Relaxed structures from a DFT study of a free-standing (110) film of 8 cation layers cut from α-PbO2-type (Pbcn) GeO2; indexed on a 4.3 × 5.3 × 4.8 Å cell, bare

They can include metastable forms, forms that only their symmetry keeps from distorting, and reference structures, such as a clean host or a free molecule. Many lattices were held, and may come from another functional. Learned potentials proposed many of the starting structures, and made any amorphous part.

A film (32 Ge and 64 O atoms), relaxed in r2SCAN+rVV10:
96
Lattice="4.773 0 0 0 6.8467 0 0 0 39.7" pbc="T T F"
O 2.111 3.153 6.99
O 0.275 6.576 6.99
O 4.414 2.224 7.651
O 2.745 5.648 7.651
Ge 3.684 0.511 7.792
Ge 3.475 3.934 7.792
O 2.045 0.97 8.463
Ge 1.217 2.655 8.543
O 0.34 4.393 8.463
Ge 1.169 6.078 8.543
O 4.418 0.034 9.389
O 2.74 3.457 9.389
O 0.391 2.418 10.282
O 1.994 5.841 10.282
Ge 3.599 3.199 10.997
Ge 3.558 6.622 10.997
O 2.767 1.456 11.084
O 4.39 4.88 11.084
O 0.375 0.229 11.905
O 2.009 3.653 11.904
Ge 1.196 1.901 11.987
Ge 1.187 5.324 11.987
O 4.403 2.709 12.641
O 2.753 6.132 12.641
O 2.006 1.672 13.669
O 0.375 5.095 13.669
Ge 3.572 2.483 14.308
Ge 3.581 5.906 14.308
O 4.387 0.736 14.432
O 2.766 4.16 14.433
O 0.374 2.928 15.228
O 2.006 6.352 15.228
Ge 1.189 1.179 15.353
Ge 1.189 4.602 15.353
O 2.758 1.996 15.987
O 4.393 5.419 15.987
O 0.374 0.954 17.019
O 2.003 4.378 17.019
Ge 3.575 1.769 17.649
Ge 3.574 5.193 17.649
O 2.76 0.02 17.775
O 4.39 3.444 17.775
O 2.003 2.213 18.578
O 0.374 5.636 18.577
Ge 1.188 0.464 18.703
Ge 1.188 3.887 18.703
O 4.389 1.279 19.332
O 2.76 4.703 19.332
O 2.002 0.238 20.367
O 0.373 3.662 20.367
Ge 3.573 1.054 20.996
Ge 3.574 4.477 20.996
O 2.759 2.728 21.122
O 4.388 6.151 21.122
O 0.373 1.498 21.924
O 2.002 4.921 21.925
Ge 1.186 3.172 22.05
Ge 1.187 6.595 22.051
O 2.759 0.563 22.68
O 4.388 3.987 22.68
O 2.005 2.946 23.712
O 0.37 6.369 23.713
Ge 3.574 0.339 24.346
Ge 3.574 3.763 24.347
O 4.39 2.013 24.471
O 2.758 5.437 24.472
O 1.999 0.782 25.267
O 0.377 4.205 25.267
Ge 1.192 2.459 25.391
Ge 1.183 5.883 25.392
O 2.759 3.27 26.031
O 4.391 6.693 26.031
O 0.365 2.233 27.058
O 2.014 5.656 27.058
Ge 3.572 3.041 27.712
Ge 3.581 6.464 27.713
O 2.76 1.289 27.795
O 4.393 4.712 27.795
O 0.379 0.062 28.616
O 2.002 3.485 28.616
Ge 1.17 1.743 28.703
Ge 1.211 5.166 28.702
O 4.379 2.523 29.418
O 2.776 5.947 29.418
O 2.03 1.484 30.311
O 0.353 4.907 30.311
O 4.431 0.548 31.237
Ge 3.554 2.286 31.156
O 2.726 3.971 31.237
Ge 3.602 5.709 31.157
Ge 1.296 1.007 31.907
Ge 1.087 4.43 31.907
O 0.358 2.716 32.049
O 2.026 6.14 32.049
O 2.661 1.788 32.709
O 4.497 5.211 32.71
